With r2SCAN+U, we obtain for Ca2V(PO4)(P2O7) (space group P21/c) a stiffness coefficient c44 of 41.1 GPa, a stiffness coefficient c55 of 48.3 GPa, a stiffness coefficient c66 of 39.3 GPa, a stiffness coefficient c15 of 0.0 GPa, a stiffness coefficient c25 of -4.9 GPa and a stiffness coefficient c35 of 19.4 GPa.
With r2SCAN+rVV10, we obtain for C5H11NO5S (space group P-1) a stiffness coefficient c44 of 3.9 GPa, a stiffness coefficient c55 of 3.5 GPa, a stiffness coefficient c66 of 7.2 GPa, a stiffness coefficient c14 of 1.7 GPa, a stiffness coefficient c15 of -0.9 GPa and a stiffness coefficient c16 of 1.4 GPa.
Calculations on Y6ZnSe2S3 (space group C2/m) with DFT (r2SCAN) yield a stiffness coefficient c11 of 142 GPa, a stiffness coefficient c12 of 40.7 GPa, a stiffness coefficient c13 of 57.8 GPa, a stiffness coefficient c22 of 143 GPa, a stiffness coefficient c23 of 58.0 GPa and a stiffness coefficient c33 of 125 GPa.
With DFT (r2SCAN), we obtain for Sc3RuPd2Ge3 (space group Amm2) a stiffness coefficient c44 of 76.4 GPa, a stiffness coefficient c55 of 77.2 GPa and a stiffness coefficient c66 of 75.2 GPa.
With r2SCAN+U, we obtain for CaV2O4 (space group P1) a stiffness coefficient c11 of 223 GPa, a stiffness coefficient c12 of 127 GPa, a stiffness coefficient c13 of 107 GPa, a stiffness coefficient c22 of 230 GPa, a stiffness coefficient c23 of 118 GPa and a stiffness coefficient c33 of 243 GPa.
With r2SCAN+U, we obtain for MnV2O6 (space group C2/c) a stiffness coefficient c11 of 93.5 GPa, a stiffness coefficient c12 of 40.6 GPa, a stiffness coefficient c13 of 35.6 GPa, a stiffness coefficient c22 of 76.6 GPa, a stiffness coefficient c23 of 31.6 GPa and a stiffness coefficient c33 of 106 GPa.
Calculations on Rb2CoSe2 (space group Ibam) with r2SCAN+rVV10 yield a stiffness coefficient c44 of 2.9 GPa, a stiffness coefficient c55 of 11.0 GPa and a stiffness coefficient c66 of 6.4 GPa.
Calculations on Ta3S2 (space group Aem2) with DFT (r2SCAN) yield a stiffness coefficient c44 of 67.4 GPa, a stiffness coefficient c55 of 68.8 GPa and a stiffness coefficient c66 of 68.7 GPa.
Calculations on Sc6CP2Se3 (space group C2/m) with DFT (r2SCAN) yield a stiffness coefficient c44 of 91.4 GPa, a stiffness coefficient c55 of 64.1 GPa, a stiffness coefficient c66 of 61.5 GPa, a stiffness coefficient c15 of 8.1 GPa, a stiffness coefficient c25 of -6.8 GPa and a stiffness coefficient c35 of -2.9 GPa.
With DFT (r2SCAN), we obtain for Sc4Ni2CuAg (space group R-3m) a stiffness coefficient c11 of 155 GPa, a stiffness coefficient c12 of 81.1 GPa, a stiffness coefficient c13 of 77.9 GPa, a stiffness coefficient c33 of 154 GPa, a stiffness coefficient c44 of 36.4 GPa and a stiffness coefficient c14 of -2.7 GPa.
With DFT (r2SCAN), we obtain for Pd7GaGe2 (space group I4/mmm) a stiffness coefficient c11 of 217 GPa, a stiffness coefficient c12 of 145 GPa, a stiffness coefficient c13 of 131 GPa, a stiffness coefficient c33 of 221 GPa, a stiffness coefficient c44 of 53.1 GPa and a stiffness coefficient c66 of 75.3 GPa.
With r2SCAN+rVV10, we obtain for CsKAuSb (space group P21/m) a stiffness coefficient c44 of 17.9 GPa, a stiffness coefficient c55 of 7.7 GPa, a stiffness coefficient c66 of 6.2 GPa, a stiffness coefficient c15 of -3.9 GPa, a stiffness coefficient c25 of 5.9 GPa and a stiffness coefficient c35 of 2.9 GPa.
Calculations on C9H12Cl2N4 (space group P-1) with r2SCAN+rVV10 yield a stiffness coefficient c44 of 5.7 GPa, a stiffness coefficient c55 of 6.2 GPa, a stiffness coefficient c66 of 4.3 GPa, a stiffness coefficient c14 of 0.8 GPa, a stiffness coefficient c15 of -0.7 GPa and a stiffness coefficient c16 of -1.0 GPa.
With r2SCAN+U, we obtain for Fe2V4O13 (space group P21/c) a stiffness coefficient c11 of 74.6 GPa, a stiffness coefficient c12 of 26.4 GPa, a stiffness coefficient c13 of 9.4 GPa, a stiffness coefficient c22 of 101 GPa, a stiffness coefficient c23 of 24.3 GPa and a stiffness coefficient c33 of 98.8 GPa.
Calculations on In2AlF6 (space group C2/m) with DFT (r2SCAN) yield a stiffness coefficient c11 of 143 GPa, a stiffness coefficient c12 of -3.8 GPa, a stiffness coefficient c13 of 41.0 GPa, a stiffness coefficient c22 of 119 GPa, a stiffness coefficient c23 of 43.4 GPa and a stiffness coefficient c33 of 137 GPa.
With DFT (r2SCAN), we obtain for LaAsP4 (space group P21/m) a stiffness coefficient c46 of -7.4 GPa.
With DFT (r2SCAN), we obtain for Ge2ON2 (space group Imm2) a stiffness coefficient c44 of 55.5 GPa, a stiffness coefficient c55 of 92.9 GPa and a stiffness coefficient c66 of 21.8 GPa.
With r2SCAN+rVV10, we obtain for ZnIn2Te2Se2 (space group P1) a stiffness coefficient c45 of 0.0 GPa, a stiffness coefficient c46 of 0.0 GPa and a stiffness coefficient c56 of 0.6 GPa.
Calculations on 1T-TaSe2 with r2SCAN+rVV10 yield a stiffness coefficient c11 of 149 GPa, a stiffness coefficient c12 of 26.9 GPa, a stiffness coefficient c13 of 13.7 GPa, a stiffness coefficient c33 of 47.6 GPa, a stiffness coefficient c44 of 14.8 GPa and a stiffness coefficient c14 of -5.8 GPa.
With DFT (r2SCAN), we obtain for ScCuGa (space group C2/m) a stiffness coefficient c46 of 14.3 GPa.
With DFT (r2SCAN), we obtain for NiRh4 (space group I4/m) a stiffness coefficient c11 of 412 GPa, a stiffness coefficient c12 of 169 GPa, a stiffness coefficient c13 of 198 GPa, a stiffness coefficient c33 of 381 GPa, a stiffness coefficient c44 of 168 GPa and a stiffness coefficient c66 of 146 GPa.
Calculations on ZrSnSe2S2 (space group Pmn21) with r2SCAN+rVV10 yield a stiffness coefficient c11 of 135 GPa, a stiffness coefficient c12 of 25.5 GPa, a stiffness coefficient c13 of 11.0 GPa, a stiffness coefficient c22 of 96.8 GPa, a stiffness coefficient c23 of 12.2 GPa and a stiffness coefficient c33 of 29.5 GPa.
With DFT (r2SCAN), we obtain for RhZn2In (space group I-4m2) a stiffness coefficient c11 of 176 GPa, a stiffness coefficient c12 of 142 GPa, a stiffness coefficient c13 of 88.8 GPa, a stiffness coefficient c33 of 217 GPa, a stiffness coefficient c44 of 68.8 GPa and a stiffness coefficient c66 of 83.6 GPa.
With DFT (r2SCAN), we obtain for Mg3Ti2VN6 (space group P-1) a stiffness coefficient c44 of 180 GPa, a stiffness coefficient c55 of 180 GPa, a stiffness coefficient c66 of 132 GPa, a stiffness coefficient c14 of 3.8 GPa, a stiffness coefficient c15 of -4.1 GPa and a stiffness coefficient c16 of -13.5 GPa.